DFT results

solid Mn2(C7H12N3)2(C5H5)2 (C7H12N3 has SMILES C1CN=C2[N-]CCCN2C1), molecular crystal, space group P-1, 1 formula unit per primitive cell / rev-vdW-DF2 (remark: the crystal's bond lengths may be wrong, to judge by measurements) / mass density: 1.440 g cm⁻³ / lowest optical phonon frequency at Γ: 31 cm^-1
solid Ru(C9H5F3N3)2(CO)2 (C9H5F3N3 has SMILES FC(F)(F)c1cc(-c2ccccn2)[n-]n1), molecular crystal, space group Pbca, 8 formula units per primitive cell / rev-vdW-DF2 / mass density: 1.879 g cm⁻³ / shortest lattice parameter: 13.309 Å / second-smallest lattice parameter, median(a, b, c): 16.880 Å / maximum lattice parameter, max(a, b, c): 18.292 Å
solid Fe(hfac)2(thf)2, molecular crystal, space group Pna21, 8 formula units per primitive cell / rev-vdW-DF2 / mass density: 1.795 g cm⁻³ / shortest lattice parameter: 12.581 Å / second-smallest lattice parameter, median(a, b, c): 17.721 Å / maximum lattice parameter, max(a, b, c): 20.391 Å
m-phase Hf₀.₅Zr₀.₅O₂ (P21/c) with a titanium content of 12.5% of all cations, clamped to the polar phase's (111) plane at -2% biaxial strain, in its own lowest orientation, one quasi-random Hf14Zr14Ti4O64 cell / r2SCAN+rVV10 (remark: the monoclinic phase is strongly distorted) / ρ: 7.636 g cm⁻³ / effective infrared-active mode frequency: 296 cm^-1
Ca+Mo co-substituted HfO₂ with the tetragonal P42/nmc structure (cation-site fractions: 3.12% Ca, 3.12% Mo), stress-free, one quasi-random Hf30CaMoO64 cell / r2SCAN+rVV10 / ρ: 10.168 g cm⁻³ / effective infrared-active mode frequency: 197 cm^-1
solid Ho(bipy)(hfac)3, molecular crystal, space group P21/c, 8 formula units per primitive cell, an ordered model of a disordered crystal / rev-vdW-DF2 / mass density: 2.093 g cm⁻³ / length of the crystallographic unique axis: 18.815 Å
solid La(C12H19)3 (C12H19 has SMILES Cc1c(C)c(C)[c-](C(C)C)c1C), molecular crystal, space group C2/c, 4 formula units per primitive cell / rev-vdW-DF2 / mass density: 1.353 g cm⁻³ / length of the crystallographic unique axis: 10.200 Å
m-phase Hf₀.₂₅Zr₀.₇₅O₂ (P21/c) with a silicon content of 6.25% of all cations, stress-free, one quasi-random Zr23Hf7Si2O64 cell / r2SCAN+rVV10 / ρ: 6.582 g cm⁻³ / effective infrared-active mode frequency: 356 cm^-1
solid Hf2(C8H14NO2)2(OiPr)6 (C8H14NO2 has SMILES COCCN=C(C)C=C(C)[O-]), molecular crystal, space group P-1, 1 formula unit per primitive cell, hypothetical packing copied from the Zr analogue / rev-vdW-DF2 / mass density: 1.673 g cm⁻³ / lowest optical phonon frequency at Γ: 34 cm^-1
copper dialuminide (CuAl₂) (I4/mcm), random substitution of aluminum by chlorine, 11.9 per 100 lattice sites, or 18% of the Al sites / PBEsol (remark: the lattice partly rebuilt itself on relaxing; a cell changed shape, which a film might not allow) / mass density: 4.22 g cm⁻³ / relative volume difference from the pristine crystal with the same number of sites (uncertain by 0.5 percentage points or more): 9.3 %
P21/c monoclinic Hf₀.₅Zr₀.₅O₂ in which Se occupies 6.25% of the anion sites, stress-free, one quasi-random Hf16Zr16O60Se4 cell / r2SCAN+rVV10 / ρ: 8.125 g cm⁻³ / effective infrared-active mode frequency: 315 cm^-1
monoclinic (P21/c) HfO2 with Sr on 3.12% of the cation sites, compensating vacancies on 1.56% of the O sites and uncompensated vacancies on 3.12% of the O sites, stress-free, one quasi-random Hf31SrO61 cell / r2SCAN+rVV10 / ρ: 9.991 g cm⁻³ / effective infrared-active mode frequency: 344 cm^-1
HfO₂ with the monoclinic P21/c structure, Ho acceptors on 6.25% of the cation sublattice, O-site vacancies (1.56%) providing charge compensation, stress-free, one quasi-random Hf30Ho2O63 cell / r2SCAN+rVV10 / ρ: 9.997 g cm⁻³ / effective infrared-active mode frequency: 342 cm^-1
CuAl (C2/m), random substitution of copper by chlorine, 6.0 per 100 lattice sites, or 12% of the Cu sites / PBEsol (remark: the lattice partly rebuilt itself on relaxing) / mass density: 4.99 g cm⁻³ / relative volume difference from the pristine crystal with the same number of sites (uncertain by 0.5 percentage points or more): 6.5 %
amorphous Co₆₅Ta₃₅ (a-Co₆₅Ta₃₅), melt-quenched, begun with parallel moments / PBEsol (remark: from only two cells; a learned potential made the glass) / ρ: 13.4 g cm⁻³
Ta (Im-3m), randomly placed Zr atoms on Ta sites, 3.0 per 100 lattice sites / PBEsol / mass density: 16.8 g cm⁻³ / relative volume difference from the pristine crystal with the same number of sites (uncertain by 0.5 percentage points or more): 0.6 %